1. amorphous In-Zn mixed oxide with a molar In-to-Zn ratio of 1:1, In atom (bonded to 5 O; 2.98 Å from the defect) at interstitial H (charge -1; as a hydroxyl; nearest metals Zn at 2.0 Å, In at 2.4 Å, In at 2.7 Å, In at 2.7 Å and In at 3.0 Å): HSE06 on r2SCAN geometries (remark: such values missed their lab check, which had only other elements; a learned potential made the glass; metals trap two of the electrons, and in HSE06 such forms are almost never as stable as charge +1) quadrupole coupling C_Q of ¹¹⁵In 174 MHz
2. GeH(SiH$_3$)(OH)-H + HO$_2$⁻ reaction (Ge-H oxidation in water, cluster model of SiGe), 3 extra explicit H2O, [etchant] = 1 M, multistep oxidation pathway: DLPNO-CCSD(T)/CBS//B3LYP-D4 plus ωB97M-V/SMD solvation (remark: this method missed its lab check; the change with temperature is unreliable; ωB97M-V's barriers for Ge and SiGe are far above those from measured etch rates) log10 of the Eyring rate per bond in s⁻¹ (80 °C, 1 mol/L of etchant) -4.3
3. substitutional Cl on Al sites at the RuAl(110)/TaN(0001) interface (WC-type TaN, Ta-terminated), substituting for Al 0.5 Å from the interface plane, one solute atom per 1.51 nm², matched at 6:10 surface cells, rotated by 24.7°, TaN strained by 1.6% and -0.5%: DFT-r2SCAN (remark: not checked against measurements; an idealized interface, with no sites tried inside the TaN) segregation energy from a substitutional site in bulk RuAl (negative if bound) -0.23 eV
4. wolfram in Im$\bar{3}$m, γ-line for a rigid shift of 1/2[11$\bar{1}$] on the (112) plane: DFT-r2SCAN slip vector length 2.744 Å
5. wurtzite GaN with 4.17% Dy on the cation sublattice, zero stress, one Ga$_{46}$Dy$_2$N$_{48}$ special quasirandom structure (SQS), single-domain: DFT-PBEsol (remark: not checked against measurements) piezoelectric constant e33 0.85 C/m², piezoelectric constant e31 -0.44 C/m², piezoelectric constant e15 -0.30 C/m², piezoelectric constant e31,f of a clamped film -0.68 C/m²
6. magnesium monoxide in Fm$\bar{3}$m, chromium substituting for magnesium ($\mathrm{Cr_{Mg}}$), charge state +1, 3 unpaired electrons, free-carrier scattering neglected, defect concentration 1 × 10²⁰ cm⁻³: r2SCAN + T-matrix and Boltzmann transport (remark: this method missed its lab check on dopants that give free carriers; the defect's scattering is probably a little low; leaves out scattering by the defect's spin or reorientation) lattice thermal conductivity at 200 K 76.6 W/(m K), lattice thermal conductivity at 400 K 35.8 W/(m K), lattice thermal conductivity at 600 K 22.7 W/(m K)
7. gas-phase reaction [ZnMe(NEtMe)]2 → 2 ZnMe(NEtMe): ωB97M(2)//PBE0-D3(BJ) (remark: not checked against measurements) dissociation enthalpy at 298 K 134.4 kJ/mol
8. amorphous In2O3, O atom (neighbours In at 2.07 Å (which has 4 O), In at 2.11 Å (5 O), In at 2.16 Å (6 O); 2.58 Å from the defect) at an O vacancy (charge 0; the missing O was bonded to 3 In; nearest metals In at 1.7 Å, In at 2.1 Å, In at 2.3 Å, In at 3.3 Å and In at 4.0 Å), 1 eV broadening, energy scale calibrated to ZnO's measured peak: LAK with a full core hole on r2SCAN geometries (remark: such values missed their lab check; a learned potential made the glass; the structure isn't a minimum in HSE06; it may ionize in a larger cell) onset of the O K-edge absorption (where the cross-section reaches 0.25 Mb) 530.85 eV, centroid of the O K-edge absorption (over 528 to 548 eV) 538.02 eV, peak energy of the O K-edge absorption (1st of 2 peaks) 532.6 eV, peak energy of the O K-edge absorption (2nd of 2 peaks) 537.8 eV
9. dissociative electron attachment to gas-phase HfOF$_2$ yielding HfOF⁻ + F: B2GP-PLYP-D3(BJ)//ωB97X-D3(BJ) (remark: not checked against measurements) thermochemical threshold energy at 0 K 4.46 eV
10. gas-phase reaction BMe2(NHMe) → BHMe2 + HN=CH2: PBE0-D3(BJ) (remark: not checked against measurements; the saddle lies below the separated products) activation enthalpy at 298 K (one step) 256.0 kJ/mol, activation entropy at 298 K and 1 bar (one step) -12 J/(mol K)
11. α-cristobalite SiO2(101) with 4.9 single silanols per nm², band of the O-H stretch of OH bonded to Hf (the 3rd highest in wavenumber of 3 such; one mode per cell) at the reacting site before the step Hf-O-H* + HfCl4 → Hf-O-HfCl3* + HCl (earlier: HfCl4 binds at O-H and loses Cl as HCl, then H2O replaces the grafted group's Cl with OH, releasing HCl (three times)), 1.6 nm² cell: r2SCAN+rVV10 (remark: such values missed their lab check in r2SCAN+rVV10) harmonic wavenumber 3807 cm-1, anharmonic wavenumber (Morse estimate) 3623 cm-1, harmonic wavenumber with D in place of H 2771 cm-1
12. cluster of 4 aluminum atoms on an octahedrally coordinated (1T) PtSe$_2$ monolayer, unreacted with the surface: r2SCAN+rVV10 (remark: this method missed its lab check; rests on an intact structure that is metastable against reacting with the surface; the flat form isn't level) energy of the heaped or upright form less the flat-lying form 0.03 eV